Computed values

Crystal & System & Theory & Remark & Result \\
\hline
amorphous SiO$_{2}$ film on amorphous InGaZnO$_{4}$ & O atom (bonded to 1 H at 0.98 Å, 1 Ga at 1.85 Å and 1 In at 2.29 Å; bonded to the added H; 2.0 Å into the amorphous InGaZnO4 from the interface) at an O vacancy with added H (charge +3; 1.2 Å into the amorphous InGaZnO4 from the interface) in a stack & HSE06 ΔSCF & atoms' shifts narrowly missed their lab check; one small model of the interface; includes a wider rearrangement of the stack; atoms move off their sites; the passivant doesn't stay bonded at the defect & core-level O 1s binding-energy shift (relative to the same atom without the defect) 2.20 eV \\
H2O adsorbed on Mo(111) & - & r²SCAN+rVV10//rev-vdW-DF2 & the same calculation in rev-vdW-DF2 missed its lab check & adsorption energy (negative if bound) -0.89 eV \\
the reaction SiH2F2* → SiHF2* + H* on Ru/Si-terminated CsCl-type RuSi(110) & - & harmonic transition-state theory on r²SCAN+rVV10//rev-vdW-DF2 & the same calculation in rev-vdW-DF2 missed its lab check on barriers; it probably has a faster way to split & log10 of the forward rate constant in s⁻¹ (200 °C) 9.0; log10 of the forward rate constant in s⁻¹ (300 °C) 9.9; log10 of the forward rate constant in s⁻¹ (400 °C) 10.4; log10 of the backward rate constant in s⁻¹ (300 °C, per site at unit coverages) 10.0; log10 of the reaction probability per collision from the gas (300 °C) 0.0 \\
gas-phase reaction RhCp(cod) + H2 → RhH(cod) + CpH & cod: 1,5-cyclooctadiene & transition-state theory on ωB97M(2)//PBE0-D3(BJ) & not checked against measurements; the saddle lies below the separated products; oxidative addition wasn't searched & log10 of the rate per molecule in s⁻¹ under 100 Pa of the co-reactant (200 °C) -16.4; log10 of the rate per molecule in s⁻¹ under 100 Pa of the co-reactant (300 °C) -11.9; log10 of the rate per molecule in s⁻¹ under 100 Pa of the co-reactant (400 °C) -9.6 \\
amorphous In-Ga-Zn oxide (In:Ga:Zn = 3:1:1) & O atom (bonded to 3 In and 1 Zn at 2.04 to 2.20 Å), defect-free, quenched sample 1 & r2SCAN meta-GGA & such values missed their lab check; a learned potential made the glass & quadrupole coupling C_Q of ¹⁷O 1.64 MHz; field-gradient asymmetry η 0.33 \\
4H-SiC(0001), with one H on each top Si atom & etch step (*C)SiH3 + H(g) → *C• + SiH4(g) (H• breaking the last Si-C back bond, from the Si side; once the site has reacted with 2 H2), 0.98 nm² cell & transition-state theory on RPBE//r²SCAN+rVV10 & r2SCAN+rVV10 missed its lab check on barriers; a lower path may exist; on the hexagonally stacked one of this polytype's two terraces; other bonds change too; semilocal DFT tends to lower or remove radicals' barriers & log10 of the rate of crossing the barrier in s⁻¹ (from the gas at 1 Torr, per free site, 25 °C) 3.9; log10 of the rate of crossing the barrier in s⁻¹ (from the gas at 1 Torr, per free site, 250 °C) 4.6; log10 of the rate of crossing the barrier in s⁻¹ (from the gas at 1 Torr, per free site, 600 °C) 5.0 \\
dissociation of adsorbed SiHOH into adsorbed OH and SiH on Si-terminated hexagonal MoSi$_{2}$(10$\bar{1}$1) & - & optB88-vdW//rev-vdW-DF2 & the same calculation in rev-vdW-DF2 missed its lab check & activation barrier from the adsorbed reactant 0.23 eV \\
H interstitial near the interfaces of a HfO$_{2}$/SiO$_{2}$/Si(110) gate stack & 2.7 Å into the amorphous SiO2 from interface 3, the second interface of SiO2 with HfO2, bonded to 1 O at charge +1, bonded to 2 Hf at charge -1 & HSE06 hybrid DFT & one site in one model; its depth differs with its charge & net spin moment (charge state -1) 0.00 μB; length of the H atom's shortest bond, to Hf (charge state -1) 2.041 Å; intrinsic atomic orbital (IAO) charge of the H atom (charge state -1) -0.35 e \\